Simulation summary

At the DFT-PBEsol level, NaLi$_{3}$Po$_{4}$Se$_{4}$S$_{4}$ [#21] shows a ΔE$_{f}$ of -0.5 eV/atom.
According to SCAN+rVV10, BaTiS$_{4}$ [#15] (remark: doubtful: it includes the strain energy of another functional's geometry) has a ΔE$_{f}$ of -1.6 eV/atom.
At the DFT-PBEsol level, U4N4I3Cl [I4mm] shows a ΔE$_{f}$ of -1.5 eV/atom.
At the vdW-DF2 level, YAlSi$_{2}$ [#164] (remark: doubtful: it includes the strain energy of another functional's geometry) shows a ΔE$_{f}$ of -0.3 eV/atom.
At the HSE06+D3(BJ) level, CaSn$_{2}$S$_{5}$ [#59] (remark: doubtful: it includes the strain energy of another functional's geometry) shows a ΔE$_{f}$ of -1.0 eV/atom.
According to DFT-HSE06, Ag$_{3}$CuIn [#62] (remark: doubtful: it includes the strain energy of another functional's geometry) has a ΔE$_{f}$ of 0.0 eV/atom.
According to PET-OMat-S (machine-learned potential), Sc$_{3}$RhNi$_{2}$Ge$_{3}$ [#38] has a ΔE$_{f}$ of -0.8 eV/atom.
At the DFT-PBEsol level, Cu$_{3}$NiSe$_{4}$ [#215] shows a ΔE$_{f}$ of -0.1 eV/atom.
At the r2SCAN+rVV10 level, Co$_{2}$Sn$_{3}$ [#194] shows a ΔE$_{f}$ of 0.1 eV/atom.
According to DFT-r2SCAN, Zr2TaNb2Fe [C2/m] has a ΔE$_{f}$ of 0.0 eV/atom.
At the DFT-r2SCAN level, Mg$_{3}$Y$_{3}$IrZn$_{2}$ [#189] shows a ΔE$_{f}$ of -0.4 eV/atom.
At the DFT (LDA) level, BaAlGaB$_{2}$O$_{7}$ [#146] (remark: doubtful: it includes the strain energy of another functional's geometry) shows a ΔE$_{f}$ of -2.9 eV/atom.
According to DFT-PBEsol, TaNbSn [#107] has a ΔE$_{f}$ of -0.1 eV/atom.
At the DFT-HSE06 level, Fe$_{4}$CoAl$_{2}$ [#166] (remark: doubtful: it includes the strain energy of another functional's geometry) shows a ΔE$_{f}$ of -0.1 eV/atom.
At the DFT-HSE06 level, NbPt$_{2}$Pd$_{6}$ [#12] (remark: doubtful: it includes the strain energy of another functional's geometry) shows a ΔE$_{f}$ of -0.4 eV/atom.
At the DFT-r2SCAN level, TaV$_{3}$Mo$_{2}$Os$_{2}$ [#224] shows a ΔE$_{f}$ of -0.4 eV/atom.